Simulation summary

We ran SCAN+rVV10 on C10 Cl4 N4 S4 in P21/c, monoclinic (remark: doubtful) and found that its CBM effective mass is 4.44 mₑ.

When Cd1 Hg1 Te4 Zn2 in Pm, monoclinic ((001) biaxial strain, ε = -2.4%) is calculated with HSE06, the CBM effective mass is 0.10 mₑ.

When B7N3P3As in Imm2 is calculated with r2SCAN, the CBM effective mass is 0.30 mₑ.

We ran SCAN+rVV10 on C9 Se1 Sr9 Te2 in P-62m, hexagonal (same cell size and shape as Ca9Te2SeC9) and found that its CBM effective mass is 1.24 mₑ.

When LaCuOTe in P4/nmm is calculated with SCAN+rVV10, the CBM effective mass is 0.41 mₑ.

We ran r2SCAN on Al1 In2 N4 Sc1 in P4/mmm, tetragonal and found that its CBM effective mass is 0.16 mₑ.

When C14H12N2O4 in P-1 (+0.8% biaxial strain in the (001) plane) is calculated with rVV10 (remark: doubtful), the CBM effective mass is 3.11 mₑ.

We ran PBEsol on Bi2 O6 Te1 in Aea2, orthorhombic ((001) biaxial strain, ε = -1.5%) and found that its CBM effective mass is 0.46 mₑ.

We ran r2SCAN on Hg1 K1 N3 O6 in R3, rhombohedral and found that its CBM effective mass is 0.57 mₑ.

We ran TASK on Bi1 Ca2 K1 O5 in Immm, orthorhombic and found that its CBM effective mass is 0.82 mₑ.

We ran optB86b-vdW on As1 Be2 P3 Si2 in P1, triclinic (P1 ordering, 58% unlike pairs) and found that its CBM effective mass is 0.30 mₑ.

We ran r²SCAN+rVV10 on Ca1 Cl4 Sn1 in C2/m, monoclinic and found that its CBM effective mass is 0.86 mₑ.